First-principles data

rhombohedral yttrium oxyfluoride, substitutional Cd impurity at the Y site | HSE06 (remark: a further charge may be stable; not checked against measurements) | highest stable charge 1 e
Al(CH3)2 on Al/Ni-terminated NiAl(110) with 2.4 dmap nm⁻² preadsorbed, 1.64 nm² cell, dmap: 1-dimethylamino-2-propoxide | r²SCAN+rVV10//rev-vdW-DF2 (remark: the same calculation in rev-vdW-DF2 missed its lab check on clean surfaces; the layer rearranges into a higher form than its reference, and a lower one may exist; the layer has a lower arrangement that the search missed) | formation energy (against Al(s), CH4(g) and H2(g)) 0.29 eV
cyclo[CCCHCHCH]_ad → CCHCHCHC_ad on the (100) surface of Ir | harmonic transition-state theory on rev-vdW-DF2 (remark: this method missed its lab check on barriers) | log10 of the forward rate constant in s⁻¹ (200 °C) 4.6 | log10 of the forward rate constant in s⁻¹ (300 °C) 6.3 | log10 of the forward rate constant in s⁻¹ (400 °C) 7.5 | log10 of the backward rate constant in s⁻¹ (300 °C) 2.7
non-crystalline In–Ga–Zn oxide with [In]:[Ga]:[Zn] = 2:3:1, O atom (neighbours Ga at 1.83 Å (which has 4 O), In at 2.12 Å (4 O), In at 2.13 Å (4 O); 2.69 Å from the defect) at an O vacancy (charge 0; the missing O was bonded to 3 In; nearest metals In at 1.4 Å, In at 2.1 Å, In at 2.2 Å, Ga at 3.1 Å and Zn at 3.3 Å) | LAK with a full core hole on r²SCAN geometries (remark: such values missed their lab check; a learned potential made the glass) | shift of the onset of the O K-edge absorption (relative to the same atom without the defect) -0.79 eV | shift of the centroid of the O K-edge absorption (relative to the same atom without the defect) -0.21 eV
atomic H adsorbate on the RuAl (110) facet terminated by both Al and Ru, hydrogen in the energetically favored site, area density 1.3 nm⁻² | r²SCAN+rVV10 on rescaled rev-vdW-DF2 geometries (remark: the same calculation in rev-vdW-DF2 missed its lab check on pure metals; the slab may have a lower magnetic state) | adsorption energy (H taken from gaseous ½ H2, negative if exothermic) -0.80 eV
aluminum nitride (AlN), pair made of a substitutional Ge impurity at the Al site and a missing Al atom, charge +1, spin 3/2, about Cs symmetry, nucleus: N with 3 Al at 1.88 to 1.89 Å, with the most spin, mean of 2 alike | r²SCAN on HSE06 geometries | quadrupole coupling eQVzz/h of ¹⁴N 5.29 MHz | net spin on the atom (in its Voronoi cell) 0.795 electrons
amorphous hydrogenated silicon with 10 at.% hydrogen content (simulated as H12Si108), reaction Si-H + HCl → Si-Cl + H2 of one molecule with one Si-H bond, one 1.49 Å Si–H bond picked for a low transition state, attacked Si bonded to H at 1.49 Å and Si at 2.34, 2.36 and 2.37 Å, leaving H bonded to 1 Si | r²SCAN on r²SCAN+rVV10 geometries (remark: barely checked against measurements; a learned potential made the glass; other bonds change too; some cells of the glass have a lower form; probably about 0.2 eV too low, to judge by coupled cluster on molecules; the highest of 3 saddles; a higher saddle may lie on the way) | transition-state energy (relative to the free gas and the empty glass) 1.08 eV
the aqueous cleavage of the Si-Br bond of Si(SiH3)3-Br (a cluster model of silicon after a halogen's etch) by NH3, 3 further explicit waters, etchant at 1 mol/L, associative path | r²SCAN-D4/SMD//B3LYP-D4 (remark: this method missed its lab check; no saddle was found, so a constrained structure stands in for it) | Gibbs energy of the second transition state relative to the separated reactants (Si-Br breaks, 25 °C) 26.3 kJ/mol
gas-phase dissociative ionization e⁻ + CoCp(NMe3) → CoCp + NMe3⁺ + 2 e⁻ | ωB97M-V//ωB97X-D3(BJ) (remark: not checked against measurements) | thermochemical threshold energy at 0 K 9.09 eV
anatase (titanium dioxide), pair made of a substitutional N impurity at the O site and a substitutional N impurity at the O site, charge +1, spin 1/2, about Cs symmetry, nucleus: Ti with 4 O at 1.84 to 1.93 Å and 2 N at 1.90 to 2.23 Å, 2.23 Å from the atom with the most spin | r²SCAN on HSE06 geometries (remark: hardly checked against measurements for such a metal; this charge is never the stable one; the orbital term is left out, and may be large; in a test radical the isotropic part was over 25% off the all-electron value) | axial ⁴⁷Ti hyperfine coupling b (A∥ = a + 2b) 0.48 MHz
Al on Si's site near the interface of SiO2 on Si(001) (model 3), 1.6 Å into the amorphous SiO2 from interface 2, at a site bonded to 4 O, Fermi level at the VBM of Si, against fcc Al and Si | HISS (remark: one site in one model; a hybrid's energy for a metal is a doubtful reference; not checked against measurements) | formation energy (charge -1) 0.46 eV
Y-substituted cubic SrTiO3 (Pm-3m) ([Y] = 1.0×10²¹ cm⁻³, 6.25% of Sr sites), regularly spaced neutral dopants, constrained to the pristine r2SCAN cell, no SO coupling | TASK on r²SCAN geometries (remark: the same calculation in HSE06 missed its lab check; forms that distort the whole host were lower) | Fermi level above the valence band edge 2.965 eV | optical effective mass of the electrons 0.773 m_e | unscreened plasma energy 1.37 eV